Calculated properties

r2SCAN meta-GGA gives Mn on In's site in zinc-blende InAs [F-43m] (charge -1, 5 unpaired electrons) (remark: the host's gap nearly or wholly closes in this functional) a stretching force constant between Mn and As (the 4 nearest As) of 4.3 eV/Å².